DFT results

Task: estimate the DFT (r2SCAN) result for AlInSrO4 (Pnma, no. 62).
Answer: density 5.52 g/cm³, energy above competing phases 85 meV/atom and cohesive energy 5.43 eV/atom

Q: What does DFT (r2SCAN) give for Sn5CoCa2 (I-42d, no. 122)?
A: The density is 5.53 g/cm³, the energy above competing phases is 219 meV/atom, the cohesive energy is 3.34 eV/atom and the states at Fermi level is 0.26 per eV per atom.

Q: What does DFT (r2SCAN) give for PdFe2 (I4/mmm, no. 139)?
A: The density is 9.15 g/cm³, the cohesive energy is 4.52 eV/atom and the states at Fermi level is 0.813 per eV per atom.

Q: What does r2SCAN+rVV10 give for 1T-HfTe2 (P-3m1)?
A: The density is 7.78 g/cm³, the energy above competing phases is -125 meV/atom, the cohesive energy is 4.88 eV/atom and the states at Fermi level is 0.12 per eV per atom.

Task: estimate the r2SCAN+rVV10 result for ScInSb2 (Pm) (no spin).
Answer: density 5.67 g/cm³, cohesive energy 3.70 eV/atom and states at Fermi level 0.173 per eV per atom

Q: What does DFT (r2SCAN) give for silver metaantimonate (Fd-3m, no. 227)?
A: The density is 6.78 g/cm³, the energy above competing phases is -54 meV/atom and the cohesive energy is 3.94 eV/atom.

Q: What does optB86b-vdW give for rhombohedral Bi2Te3 (R-3m)?
A: The density is 7.66 g/cm³ and the energy above competing phases is -55 meV/atom.
In the lab, it shows a density of 7.862 g/cm³ (tellurobismuthite, Bi2Te2S type, 298 K, X-ray diffraction).

Task: estimate the DFT (r2SCAN) result for Zr3ScN5 (Pnma, no. 62).
Answer: density 5.89 g/cm³, energy above competing phases 56 meV/atom and cohesive energy 6.84 eV/atom

Q: What does r2SCAN+rVV10 give for cobalt ditelluride (Pbca, no. 61)?
A: The density is 8.02 g/cm³, the energy above competing phases is 16 meV/atom, the cohesive energy is 3.51 eV/atom and the states at Fermi level is 0.23 per eV per atom.
Measurements on CoTe2 (marcasite, Pnnm) find a density of 8 g/cm³ (from X-ray cell) and a cohesive energy of 3.1 eV per atom (atomization enthalpy at 298 K, emf cell).

Task: estimate the r2SCAN+U result for Co2AgO4 (P2/m, no. 10).
Answer: density 5.72 g/cm³ and energy above competing phases 82 meV/atom

Task: estimate the DFT (r2SCAN) result for lead difluoride (Fm-3m, no. 225).
Answer: density 7.84 g/cm³, energy above competing phases -196 meV/atom and cohesive energy 4.08 eV/atom
When it is measured, the density is 7.79 g/cm³ (fluorite, 300 K, X-ray density). When PbF2 (PbCl2 type, Pnma) is measured, the cohesive energy is 244.2 kcal/mol.

Task: estimate the r2SCAN+U result for VAg2CaO4 (P-1, no. 2).
Answer: density 5.38 g/cm³, energy above competing phases 28 meV/atom and states at Fermi level 0.03 per eV per atom

Task: estimate the DFT (r2SCAN) result for LiPaUO6 (C2/m).
Answer: density 8.69 g/cm³ and cohesive energy 6.71 eV/atom

Q: What does r2SCAN+rVV10 give for GeSeS3 (R-3m)?
A: The density is 3.36 g/cm³, the energy above competing phases is 292 meV/atom, the cohesive energy is 3.15 eV/atom and the states at Fermi level is 0.40 per eV per atom.

Task: estimate the r2SCAN+U result for Cu5CaO6 (P42/mmc, no. 131).
Answer: density 5.75 g/cm³ and energy above competing phases 111 meV/atom

Task: estimate the DFT (r2SCAN) result for Cu3Ni2 (P-3m1, no. 164).
Answer: density 9.33 g/cm³, energy above competing phases 32 meV/atom, cohesive energy 4.17 eV/atom and states at Fermi level 0.53 per eV per atom